First-principles data

r²SCAN+rVV10 run on LaN4 (space group I41/amd) finished: ΔEf = -0.50 eV/atom
r²SCAN+rVV10 run on AlTi2Se4 (space group P21/m) finished: volume = 21.5 Å³/atom
r²SCAN+rVV10 run on Rb4Mg3Cl10 (space group I4/mmm) finished: volumetric mass density = 2.89 g/cm³, E_hull (compound itself excluded from the hull) = 0 meV atom⁻¹, E_coh = 3.58 eV/atom
r²SCAN run on Ta5Au4C3 (space group R-3m) finished: compression modulus = 205 GPa
r²SCAN run on ThHfO4 (space group C2/c) finished: optical dielectric constant = 4.43, lowest optical phonon frequency at Γ = 104 cm-1, frequency of the highest optical mode at the Γ point (LO–TO splitting included) = 700 cm-1
r²SCAN+rVV10 run on HgSn13Se26 (space group P-1) finished: G-modulus = 19 GPa, Young's modulus E = 47 GPa
r²SCAN+rVV10 run on Ca3Pr22C8Br40 (space group P-1) finished: volume = 29.9 Å³/atom
HSE06 run on NiCu16ZnGe6 (space group Pm) finished: volumetric mass density = 8.53 g/cm³, E_hull (compound itself excluded from the hull) = 26 meV atom⁻¹
r²SCAN+U run on MnO(PO4) (space group Pnma) finished: compression modulus = 92 GPa
r²SCAN run on Ta2CSe(0001) slab (space group P-3m1) finished: specific surface energy = 0.04 J/m2
r²SCAN+rVV10 run on InAlBi2 (space group I-42d) finished: volumetric mass density = 6.70 g/cm³, E_hull (compound itself excluded from the hull) = 13 meV atom⁻¹, E_coh = 2.88 eV/atom, DOS at the Fermi level = 0.00 per eV per atom
r²SCAN+rVV10 run on Ir2As(110) slab (space group Fm-3m) finished: specific surface energy = 2.14 J/m2
r²SCAN+U+rVV10 run on nickel orthosilicate (Ni2SiO4) (space group Fd-3m) finished: G-modulus = 111 GPa, Young's modulus E = 287 GPa; vs measured: shear modulus 106 GPa (spinel, single crystal, 298 K)
r²SCAN run on CaIr2P2 (space group P3221) finished: G-modulus = 55 GPa, Young's modulus E = 146 GPa
r²SCAN run on Ca2PbZrSi2O10 (space group P-1) finished: calculated energy gap = 3.10 eV
r²SCAN run on sodium orthotantalate (Na3TaO4) (space group P4122) finished: volumetric mass density = 5.42 g/cm³, E_coh = 5.33 eV/atom
r²SCAN run on CaNdAlO4 (space group Cmmm) finished: volume = 11.8 Å³/atom
r²SCAN run on L12 NiPt3 finished: volumetric mass density = 18.73 g/cm³, E_hull (compound itself excluded from the hull) = 13 meV atom⁻¹, E_coh = 5.51 eV/atom, DOS at the Fermi level = 1.30 per eV per atom
r²SCAN run on Sr7LaCu4V4O24 (space group P-43m) finished: net spin moment = 0.00 μB/atom
r²SCAN run on Ba4V2O8Te (space group I-42d) finished: volumetric mass density = 4.52 g/cm³, E_hull (compound itself excluded from the hull) = 91 meV atom⁻¹, E_coh = 5.75 eV/atom
r²SCAN+U run on PrBi8Fe7(BO3)16 (space group P1) (remark: 4f moments left out; the magnetic order is undecided) finished: net spin moment = 0.06 μB/atom
the study of a defect (r²SCAN, against HSE06's band edges, with one trapped carrier's self-interaction removed) run on γ-Si3N4 (space group Fd-3m), B on Si's site finished: mid-gap defect formation energy in the most favourable chemical-potential limit = 3.92 eV
r²SCAN run on Ca6SnO8(211) slab (space group Fm-3m) (remark: on (211), C next to Ca, H to O) finished: E_ads(dissociated CH4, adjacent fragments, r2SCAN) = -0.36 eV
r²SCAN run on HoScOs4 (space group P63mc) finished: G-modulus = 55 GPa, Young's modulus E = 153 GPa